compound; system; theory; remark; result
gas-phase reaction B(SH)3 → B(SH)2 + SH; -; a collision-limit estimate on ωB97M(2)//PBE0-D3(BJ); not checked against measurements; "common logarithm of an upper bound on the high-pressure-limit rate constant in s⁻¹ at 200 °C -28.7; common logarithm of an upper bound on the high-pressure-limit rate constant in s⁻¹ at 300 °C -20.5; common logarithm of an upper bound on the high-pressure-limit rate constant in s⁻¹ at 400 °C -14.8"
gas-phase reaction FeCl3 → FeCl2 + Cl; -; a collision-limit estimate on ωB97M(2)//PBE0-D3(BJ); not checked against measurements; "common logarithm of an upper bound on the high-pressure-limit rate constant in s⁻¹ at 200 °C -9.2; common logarithm of an upper bound on the high-pressure-limit rate constant in s⁻¹ at 300 °C -4.8; common logarithm of an upper bound on the high-pressure-limit rate constant in s⁻¹ at 400 °C -1.7"
the gas-phase reaction Sc(mmp)3 → Sc(mmp)2 + mmp; mmp: 1-methoxy-2-methyl-2-propoxo; a collision-limit estimate on PBE0-D3(BJ); not checked against measurements; "common logarithm of an upper bound on the high-pressure-limit rate constant in s⁻¹ at 200 °C -35.3; common logarithm of an upper bound on the high-pressure-limit rate constant in s⁻¹ at 300 °C -25.3; common logarithm of an upper bound on the high-pressure-limit rate constant in s⁻¹ at 400 °C -18.3"
gas-phase reaction AlHMe2 → AlMe2 + H; -; a collision-limit estimate on ωB97M(2)//PBE0-D3(BJ); not checked against measurements; "common logarithm of an upper bound on the high-pressure-limit rate constant in s⁻¹ at 200 °C -23.1; common logarithm of an upper bound on the high-pressure-limit rate constant in s⁻¹ at 300 °C -16.2; common logarithm of an upper bound on the high-pressure-limit rate constant in s⁻¹ at 400 °C -11.4"
the gas-phase reaction Sc(OtBu)3 → Sc(OtBu)2 + OtBu; -; a collision-limit estimate on ωB97M-V//PBE0-D3(BJ); not checked against measurements; "common logarithm of an upper bound on the high-pressure-limit rate constant in s⁻¹ at 200 °C -34.4; common logarithm of an upper bound on the high-pressure-limit rate constant in s⁻¹ at 300 °C -25.1; common logarithm of an upper bound on the high-pressure-limit rate constant in s⁻¹ at 400 °C -18.6"
gas-phase reaction Bi(NEt2)3 → Bi(NEt2)2 + NEt2; -; a collision-limit estimate on ωB97M(2)//PBE0-D3(BJ); not checked against measurements; "common logarithm of an upper bound on the high-pressure-limit rate constant in s⁻¹ at 200 °C -0.5; common logarithm of an upper bound on the high-pressure-limit rate constant in s⁻¹ at 300 °C 3.2; common logarithm of an upper bound on the high-pressure-limit rate constant in s⁻¹ at 400 °C 5.8"
gas-phase reaction Ti(NMe2)3(NC4H8) → Ti(NMe2)3 + NC4H8; NC4H8: pyrrolidino; a collision-limit estimate on CCSD(T)//PBE0-D3(BJ); not checked against measurements; "common logarithm of an upper bound on the high-pressure-limit rate constant in s⁻¹ at 200 °C -19.1; common logarithm of an upper bound on the high-pressure-limit rate constant in s⁻¹ at 300 °C -12.3; common logarithm of an upper bound on the high-pressure-limit rate constant in s⁻¹ at 400 °C -7.6"
the gas-phase reaction PHCl2 → PCl2 + H; -; a collision-limit estimate on ωB97M-V//PBE0-D3(BJ); not checked against measurements; "common logarithm of an upper bound on the high-pressure-limit rate constant in s⁻¹ at 200 °C -17.1; common logarithm of an upper bound on the high-pressure-limit rate constant in s⁻¹ at 300 °C -11.2; common logarithm of an upper bound on the high-pressure-limit rate constant in s⁻¹ at 400 °C -7.1"
gas-phase reaction SnH3(vinyl) → SnH3 + vinyl; -; a collision-limit estimate on ωB97M-V//PBE0-D3(BJ); not checked against measurements; "common logarithm of an upper bound on the high-pressure-limit rate constant in s⁻¹ at 200 °C -16.4; common logarithm of an upper bound on the high-pressure-limit rate constant in s⁻¹ at 300 °C -10.4; common logarithm of an upper bound on the high-pressure-limit rate constant in s⁻¹ at 400 °C -6.2"
gas-phase reaction InMe2(NH2) → InMe2 + NH2; -; a collision-limit estimate on ωB97M(2)//PBE0-D3(BJ); not checked against measurements; "common logarithm of an upper bound on the high-pressure-limit rate constant in s⁻¹ at 200 °C -18.0; common logarithm of an upper bound on the high-pressure-limit rate constant in s⁻¹ at 300 °C -11.7; common logarithm of an upper bound on the high-pressure-limit rate constant in s⁻¹ at 400 °C -7.3"
gas-phase reaction GaCl2(hfac) → GaCl2 + hfac; hfac: hexafluoroacetylacetonato; a collision-limit estimate on r2SCAN-D4//PBE0-D3(BJ); not checked against measurements; "common logarithm of an upper bound on the high-pressure-limit rate constant in s⁻¹ at 200 °C -25.1; common logarithm of an upper bound on the high-pressure-limit rate constant in s⁻¹ at 300 °C -17.0; common logarithm of an upper bound on the high-pressure-limit rate constant in s⁻¹ at 400 °C -11.3"
gas-phase reaction SiH2(NEt2)2 → SiH(NEt2)2 + H; -; a collision-limit estimate on ωB97M(2)//PBE0-D3(BJ); not checked against measurements; "common logarithm of an upper bound on the high-pressure-limit rate constant in s⁻¹ at 200 °C -26.3; common logarithm of an upper bound on the high-pressure-limit rate constant in s⁻¹ at 300 °C -18.8; common logarithm of an upper bound on the high-pressure-limit rate constant in s⁻¹ at 400 °C -13.5"
the gas-phase reaction ZrF(OH)3 → ZrF(OH)2 + OH; -; a collision-limit estimate on CCSD(T)//PBE0-D3(BJ); not checked against measurements; "common logarithm of an upper bound on the high-pressure-limit rate constant in s⁻¹ at 200 °C -40.6; common logarithm of an upper bound on the high-pressure-limit rate constant in s⁻¹ at 300 °C -30.5; common logarithm of an upper bound on the high-pressure-limit rate constant in s⁻¹ at 400 °C -23.5"
the gas-phase reaction Ag(hfac)(SMe2) → Ag(hfac) + Me2S; hfac: hexafluoroacetylacetonato; a collision-limit estimate on CCSD(T)//PBE0-D3(BJ); not checked against measurements; "common logarithm of an upper bound on the high-pressure-limit rate constant in s⁻¹ at 200 °C 5.0; common logarithm of an upper bound on the high-pressure-limit rate constant in s⁻¹ at 300 °C 7.4; common logarithm of an upper bound on the high-pressure-limit rate constant in s⁻¹ at 400 °C 9.0"
gas-phase reaction SiEt(NMe2)3 → SiEt(NMe2)2 + NMe2; -; a collision-limit estimate on r2SCAN-D4//PBE0-D3(BJ); not checked against measurements; "common logarithm of an upper bound on the high-pressure-limit rate constant in s⁻¹ at 200 °C -19.9; common logarithm of an upper bound on the high-pressure-limit rate constant in s⁻¹ at 300 °C -12.9; common logarithm of an upper bound on the high-pressure-limit rate constant in s⁻¹ at 400 °C -8.0"
gas-phase reaction [SrCl2]2 → 2 SrCl2; -; a collision-limit estimate on r2SCAN-D4//PBE0-D3(BJ); not checked against measurements; "common logarithm of an upper bound on the high-pressure-limit rate constant in s⁻¹ at 200 °C -7.2; common logarithm of an upper bound on the high-pressure-limit rate constant in s⁻¹ at 300 °C -2.7; common logarithm of an upper bound on the high-pressure-limit rate constant in s⁻¹ at 400 °C 0.4"
gas-phase reaction GaMe2(Me-amd) → GaMe(Me-amd) + Me; Me-amd: N,N'-dimethylacetamidinato; a collision-limit estimate on CCSD(T)//PBE0-D3(BJ); not checked against measurements; "common logarithm of an upper bound on the high-pressure-limit rate constant in s⁻¹ at 200 °C -17.5; common logarithm of an upper bound on the high-pressure-limit rate constant in s⁻¹ at 300 °C -11.2; common logarithm of an upper bound on the high-pressure-limit rate constant in s⁻¹ at 400 °C -6.8"
the gas-phase reaction SiMe3(NHSiMe3) → SiMe3 + NHSiMe3; -; a collision-limit estimate on ωB97M(2)//PBE0-D3(BJ); not checked against measurements; "common logarithm of an upper bound on the high-pressure-limit rate constant in s⁻¹ at 200 °C -33.6; common logarithm of an upper bound on the high-pressure-limit rate constant in s⁻¹ at 300 °C -24.2; common logarithm of an upper bound on the high-pressure-limit rate constant in s⁻¹ at 400 °C -17.6"
gas-phase reaction La(OtBu)3 → La(OtBu)2 + OtBu; -; a collision-limit estimate on PBE0-D3(BJ); not checked against measurements; "common logarithm of an upper bound on the high-pressure-limit rate constant in s⁻¹ at 200 °C -28.4; common logarithm of an upper bound on the high-pressure-limit rate constant in s⁻¹ at 300 °C -19.9; common logarithm of an upper bound on the high-pressure-limit rate constant in s⁻¹ at 400 °C -14.0"
gas-phase reaction ZnHF → ZnF + H; -; a collision-limit estimate on ωB97M-V//PBE0-D3(BJ); not checked against measurements; "common logarithm of an upper bound on the high-pressure-limit rate constant in s⁻¹ at 200 °C -21.3; common logarithm of an upper bound on the high-pressure-limit rate constant in s⁻¹ at 300 °C -14.7; common logarithm of an upper bound on the high-pressure-limit rate constant in s⁻¹ at 400 °C -10.0"
gas-phase reaction GaBr3(SMe2) → GaBr3 + Me2S; -; a collision-limit estimate on ωB97M(2)//PBE0-D3(BJ); not checked against measurements; "common logarithm of an upper bound on the high-pressure-limit rate constant in s⁻¹ at 200 °C 6.3; common logarithm of an upper bound on the high-pressure-limit rate constant in s⁻¹ at 300 °C 8.4; common logarithm of an upper bound on the high-pressure-limit rate constant in s⁻¹ at 400 °C 9.8"
the gas-phase reaction Co(C5Me5)2 → Co(C5Me5) + C5Me5; -; a collision-limit estimate on PBE0-D3(BJ); "not checked against measurements; a ground state's spin is unsure"; "common logarithm of an upper bound on the high-pressure-limit rate constant in s⁻¹ at 200 °C -19.4; common logarithm of an upper bound on the high-pressure-limit rate constant in s⁻¹ at 300 °C -12.4; common logarithm of an upper bound on the high-pressure-limit rate constant in s⁻¹ at 400 °C -7.4"
gas-phase reaction HfF4(AsH3) → HfF4 + AsH3; -; a collision-limit estimate on CCSD(T)//PBE0-D3(BJ); "not checked against measurements; at the collision or kT/h limit"; common logarithm of an upper bound on the high-pressure-limit rate constant in s⁻¹ at 200 °C 13.0
gas-phase reaction Si(NMe2)(OiPr)3 → Si(NMe2)(OiPr)2 + OiPr; -; a collision-limit estimate on r2SCAN-D4//PBE0-D3(BJ); not checked against measurements; "common logarithm of an upper bound on the high-pressure-limit rate constant in s⁻¹ at 200 °C -32.7; common logarithm of an upper bound on the high-pressure-limit rate constant in s⁻¹ at 300 °C -23.3; common logarithm of an upper bound on the high-pressure-limit rate constant in s⁻¹ at 400 °C -16.7"